Calculated properties

When a silicon-on-lithium antisite in NaLi3SiO4 (space group I4_1/a, No. 88) (at (0.03, 0.09, 0.56), Wyckoff 16f, defect E_form minimized over allowed chemical potentials) is calculated with r²SCAN with HSE06 band edges (remark: further charges may be stable), the formation energy with Fermi level in mid gap is 1.34 eV.
We ran r²SCAN on a neutral sodium vacancy in Na6WP4 (space group P6_3mc, No. 186) (6c site (0.15, 0.85, 0), under Na-rich conditions) and found that its defect formation energy is 2.03 eV.
When diffusion of interstitial antimony in Ba2ZnSb2 (space group Ibam, No. 72) (path: the easiest) is calculated with HSE06 on a learned potential's paths, the migration barrier is 0.48 eV.
When a (001) slab of Sc2NiAl8 (space group P4/mmm, No. 123) (terminated by 2 Al, with Ni beneath) is calculated with r²SCAN, the work function is 3.74 eV.
We ran r²SCAN with HSE06 band edges on a chlorine-on-oxygen substitution in Li2W2O7 (space group P-1, No. 2) (2i position, fractional coordinates 0.08, 0.71, 0.87) and found that its zero phonon line (hole capture at charge 0) is 3.60 eV, its relaxation energy (hole capture at charge 0) is 0.84 eV, its mean phonon energy (hole capture at charge 0) is 81 meV, its lower bound on the Huang Rhys factor (hole capture at charge 0) is 10.3, its classical barrier to nonradiative capture (hole capture at charge 0) is 2.26 eV and its emission peak if radiative (hole capture at charge 0) is 2.76 eV.
We ran r²SCAN+rVV10 with HSE06 band edges on an iron-on-scandium substitution in Sc2CF2 (space group P-3m1, No. 164) (remark: further charges may be stable) and found that its zero phonon line (hole capture at charge -1) is 1.12 eV, its relaxation energy (hole capture at charge -1) is 0.54 eV, its mean phonon energy (hole capture at charge -1) is 63 meV, its lower bound on the Huang Rhys factor (hole capture at charge -1) is 8.6, its classical barrier to nonradiative capture (hole capture at charge -1) is 0.15 eV and its emission peak if radiative (hole capture at charge -1) is 0.57 eV.
We ran r²SCAN on a (10-11) slab of Sc4InN3 (space group P6_3/mmc, No. 194) (Sc-terminated, with N (out of ScN), In, Sc, Sc, Sc, N, N, ScN, Sc, In, N and Sc beneath) and found that its work function is 3.01 eV.
When the (0001) surface of Ge3As2Se6 (space group R-3m) (ending in Se over As, from the bulk band edges) is calculated with r²SCAN+rVV10, the ionization energy is 4.84 eV.
We ran r²SCAN on a (110) slab of AlTaO4 (space group Pbcn, No. 60) (O-terminated, with Al beneath) and found that its surface energy is 1.40 J/m2.
When a disordered solid solution of ZrGe0.75Si0.25O4 (space group I4_1/a, No. 88) is calculated with r²SCAN, the volume is 10.3 Å³/atom.
When the (20-1) surface of La3Ni2In3 (space group C2/m) (ending in half a plane of La over In) is calculated with r²SCAN, the outer atoms move out from slab middle (La) is -0.05 Å.
When a (010) slab of Cd3Zn2TeSe4 (space group Imm2, No. 44) (Se-terminated, with Zn beneath) is calculated with r²SCAN+rVV10, the outer atoms move out from slab middle (Se) is 0.10 Å.
We ran HSE06 on an oxygen vacancy complexed with an oxygen vacancy in A-La2O3 (remark: v_O–v_O(+4) may not be converged) and found that its net spin moment (charge +4) is 0 μB.
When O vacancy in MoO3 (space group Pna21) (site 4a at 0.25 0.77 0.54, in the growth that favours it most) is calculated with r²SCAN with HSE06 band edges (remark: further charges may be stable), the formation energy with Fermi level at valence band top (charge +2) is -4.00 eV.
We ran r²SCAN with HSE06 band edges on Be on B's site in NaBS2O8 (space group P2/c) (remark: further charges may be stable) and found that its zero phonon line (electron capture at charge 0) is 5.79 eV, its relaxation energy (electron capture at charge 0) is 1.50 eV, its mean phonon energy (electron capture at charge 0) is 92 meV, its lower bound on the Huang Rhys factor (electron capture at charge 0) is 16.3, its classical barrier to nonradiative capture (electron capture at charge 0) is 3.05 eV and its emission peak if radiative (electron capture at charge 0) is 4.28 eV.
When Ga vacancy in BiIn2GaS6 (space group P21/m) is calculated with r²SCAN+rVV10 with HSE06 band edges (remark: further charges may be stable), the zero phonon line (hole capture at charge -3) is 1.42 eV, the relaxation energy (hole capture at charge -3) is 0.34 eV, the mean phonon energy (hole capture at charge -3) is 29 meV, the lower bound on the Huang Rhys factor (hole capture at charge -3) is 11.8, the classical barrier to nonradiative capture (hole capture at charge -3) is 0.86 eV and the emission peak if radiative (hole capture at charge -3) is 1.08 eV.
We ran r²SCAN+rVV10 with HSE06 band edges on a native tellurium interstitial in KLaTe2 (space group R-3m, No. 166) (at the allowed chemical potentials that minimize its formation energy) (remark: further charges may be stable) and found that its formation energy with Fermi level in mid gap is 1.49 eV.
When a (110) slab of CuHg2GaTe4 (space group I-42m, No. 121) (terminated by a half-occupied layer of Hg2Te2, with CuGaTe2 beneath) is calculated with r²SCAN+rVV10, the surface energy is 0.46 J/m2.
We ran r²SCAN with HSE06 band edges on a fluorine-on-sulfur substitution in wurtz-stannite Ag2CdGeS4 (Wyckoff position 2a (0, 0.38, 0.87)) and found that its transition level above valence band (+1/-1) is 1.32 eV and its transition level below conduction band (+1/-1) is 0.43 eV.
When a (001) slab of PbZrO4 (space group I4_1/a, No. 88) (terminated by 2 O, with PbZr beneath, from the bulk band edges) is calculated with r²SCAN, the electron affinity is 5.35 eV.
When a (110) slab of Cu2HgGeTe3S (space group Cm, No. 8) (Te-terminated, with Cu beneath and, on the other side, Hg-terminated, with Te beneath) is calculated with r²SCAN+rVV10, the mean surface energy is 0.54 J/m² and the mean tensile surface stress averaged over directions is 0.8 N/m.
We ran r²SCAN on a (10-11) slab of C40 CrSi2 (terminated by a half-occupied layer of Si, with Si beneath) and found that its mean surface energy is 2.33 J/m² and its mean tensile surface stress averaged over directions is 2.6 N/m.
When a (010) slab of InGaAlSb3 (space group Imm2, No. 44) (InGaAlSb3-terminated, with InGaAlSb3 beneath) is calculated with r²SCAN+rVV10, the tensile surface stress averaged over directions is 0.5 N/m.
We ran HSE06 on a magnesium-on-boron substitution complexed with a boron vacancy in h-BN (remark: Mg_B–v_B(-3) may not be converged; Mg_B–v_B can rearrange into a lower defect; v_B can rearrange into a lower defect) and found that its binding energy (positive if they attract) (Mg_B(-1) + v_B(-2) → Mg_B–v_B(-3)) is 0.86 eV.